Simulation summary

## Ni3Si (Pm-3m), Rh-on-Si substitution, Δμi ≤ 0 and vacancy E_f ≥ 0 as the only bounds on the rich limits, no limits from other compounds
optB86b-vdW on r²SCAN geometries results
remark: not checked against measurements
defect formation energy of dissolved Rh, Ni-rich chemical potentials, bulk Rh reference: 1.12 eV
defect formation energy of dissolved Rh, Si-rich chemical potentials, bulk Rh reference: 2.92 eV

## amorphous Ta2O5 with one added Ir atom, charge state +1, EF at midgap, averaged over the lowest-energy site of each cell
DD-PBE0 on r²SCAN geometries results
remark: not checked against measurements; a learned potential made the glass
dissolution energy with respect to a free Ir atom: -4.40 eV

## CoSi2 (Fm-3m), interstitial Ar, most stable site, Ar takes a site of Co and pushes that atom out, Ar next to 8 Si and 1 Co, host Co displaced off the lattice sites, Ar taken from Ar gas
r²SCAN+rVV10 on rescaled r²SCAN geometries results
remark: not checked against measurements
solution energy without ZPE correction: 7.43 eV
ZPE-corrected solution energy (ZPE from r2SCAN): 7.47 eV

## AlNi (Pm-3m), Be-on-Al substitution
r²SCAN results
remark: not checked against measurements
solution energy of Be relative to bulk Be and bulk Al: 0.83 eV

## Ti3SiC2 (P63/mmc), Ag-on-Ti substitution, most stable of the symmetry-inequivalent sites
optB86b-vdW on r²SCAN geometries results
remark: not checked against measurements
solution energy of Ag relative to bulk Ag and bulk Ti: 4.53 eV

## MoP (P-6m2), interstitial Ti
r²SCAN results
remark: not checked against measurements
Ti defect formation energy (reference: elemental bulk Ti): 5.58 eV

## Ta2C (P-3m1), interstitial Au
r²SCAN results
remark: not checked against measurements
Au defect formation energy (reference: elemental bulk Au): 7.13 eV

## Mo3Si (Pm-3n), N bound to the Mo vacancy, N coordinated by 1 Si and 3 Mo, vacancy formation energy included, N from NH3 releasing H2, removed Mo referenced to elemental Mo
RPBE on rescaled r²SCAN geometries results
remark: not checked against measurements
solution energy without ZPE correction: 3.85 eV
ZPE-corrected solution energy (ZPE from r2SCAN): 3.43 eV

## Al (Fm-3m), substitutional Ga dopant
r²SCAN results
remark: not checked against measurements
Ga defect formation energy (reference: elemental bulk Ga): 0.21 eV

## an extra Y atom in amorphous Si3N4, charge +3, Fermi level at mid-gap, mean over cells' lowest sites
r²SCAN results
remark: not checked against measurements; a learned potential made the glass; the guest binds to a flaw of the glass in some cells; the glass settled further in some cells
solution energy with respect to elemental bulk Y: -0.22 eV

## ZrB2 (P6/mmm), Be-on-Zr substitution, Δμi ≤ 0 and vacancy E_f ≥ 0 as the only bounds on the rich limits, no limits from other compounds
optB86b-vdW on r²SCAN geometries results
remark: not checked against measurements; may not be converged with the cell's size
defect formation energy of dissolved Be, Zr-rich chemical potentials, bulk Be reference: 4.46 eV
defect formation energy of dissolved Be, B-rich chemical potentials, bulk Be reference: 1.30 eV

## an extra Mn atom in porous organosilicate glass (SiCOH) with two methyl groups to three Si, charge +2, Fermi level at mid-gap, mean over cells' lowest sites
DD-PBE0 on r²SCAN geometries results
remark: not checked against measurements; the glass is a bond-switching model
dissolution energy with respect to a free Mn atom: -1.74 eV